r²SCAN on HSE06 geometries predicts that C on Si's site next to interstitial H in diamond cubic Si [Fd-3m] (charge 0, spin 1/2, about C3v symmetry, nucleus: Si with 4 Si at 2.35 to 2.36 Å, 5.68 Å from the atom with the most spin, mean of 3 alike) (remark: the isotropic part lacks core polarization) has an isotropic hyperfine constant a(²⁹Si) of -25.5 MHz and an axial spin-dipolar term b of the ²⁹Si A-tensor (A∥ = a_iso + 2b) of -2.36 MHz.